DFT results

PBE run on 2H delafossite AlAuO2(10-10), 5.1 Å thick layer finished: mean distance to the nearest neighbour = 1.925 Å, distance between the film's outermost nuclei = 4.294 Å, shortest distance between two atoms = 1.834 Å
PET-OMat-S+D3(BJ) (machine-learned potential) run on HfS8Sn3 [P1], point defect Vac_Sn⁰ (site 2 of 3), supercell size: 24 atoms, reference: pure elements finished: defect formation energy = 3.37 eV
LDA run on Al8MoTi3 [Amm2], point defect Vac_Ti⁰ (site 3 of 3), 36 atoms per supercell finished: density of states within about 0.4 eV of the Fermi level = 0.523 states/eV per atom
PBE+U run on nickel(II) oxide (NiO) [R-3m], point defect Cr_Ni, substitution level 1/14 (remark: doubtful) finished: net spin moment of the cell = 2 μB
PBE run on L11 CoPt(10-10), 3.9 Å thick layer finished: mean distance to the nearest neighbour = 2.488 Å, distance between the film's outermost nuclei = 2.559 Å, shortest distance between two atoms = 2.378 Å
revPBE run on Mg4O7Zn3 [C2/m] finished: hole mass (harmonic mean over directions) = 1.429 m_e
PBE+D3(BJ) run on tungsten disulfide (WS2) [P6_3/mmc], point defect P_S, substitution level 1/16 finished: substitution energy = 1.82 eV
PBE run on GaMgRuZr(110) [F-43m], 4.5 Å thick layer finished: work function = 3.59 eV
r2SCAN+D3(BJ) run on Nb6BC3 [C2], neutral Nb vacancy (site 4 of 4), 30-atom cell finished: density of states within about 0.4 eV of the Fermi level = 0.370 states/eV per atom
LDA run on Al2Ga3N6Sc [Cm], point defect C_N (next to 2 Ga and 2 Sc), with 8.33% carbon finished: net spin moment of the cell = 1 μB, largest spin moment on one atom = 0.632 μB
PBEsol run on AgCuSn(001) [I4/mmm], 6.4 Å thick layer (remark: doubtful: the k-mesh, or the interpolation on it, may be too coarse) finished: density of states within about 0.2 eV of the Fermi level = 0.230 states/eV per atom
rev-vdW-DF2 run on Bi3SbTe6 [Pm], two-dimensional (2D) nanosheet, layer number N = 1 (remark: doubtful) finished: hole mass (harmonic mean over directions) = 0.449 m_e
LDA run on Si6TaW2(001) [Fmmm], 6.9 Å thick layer finished: density of states within about 0.2 eV of the Fermi level = 0.554 states/eV per atom
HSE06@PBE run on Ga2AlAs3 [Cmc21], (110) surface, 11.8 Å film finished: electron affinity = 3.54 eV
r2SCAN+D3(BJ) run on Ge3S6Se2Sn [P1] finished: calculated band gap = 2.34 eV
GFN1-xTB (tight binding) run on CGe5Si6 [P3m1] finished: density of states within about 0.4 eV of the Fermi level = 0.094 states/eV per atom
r²SCAN run on K3Ni2O4Rb [Amm2] finished: largest spin moment on one atom = 1.282 μB
PBEsol run on CCr2NNb2(110) [P4mm], 6.4 Å thick layer (remark: doubtful) finished: work function = 4.11 eV
rev-vdW-DF2 run on Hf2S6Ti [P-3m1], point defect In_Hf, with 12.5% indium (remark: doubtful) finished: net spin moment of the cell = 0.197 μB, largest spin moment on one atom = 0.008 μB
rSCAN run on Nb3Se8Ta, two-dimensional (2D) nanosheet (remark: doubtful: it includes the strain energy of another functional's geometry) finished: energy of mixing from TaSe2 and NbSe2 as such sheets = -3.338 meV/atom
PBE run on CdZn3O4 [Pm] finished: volume = 13.5 Å³ per atom
LDA run on WMoO6 [Pmn21], sheet, 2 layers finished: calculated band gap = 1.22 eV
PBEsol run on BCoNi3Y [C222] finished: volume = 11.9 Å³ per atom
PBEsol run on GeO4Si(001) [P2/c], 9.3 Å thick layer finished: ionization potential = 7.38 eV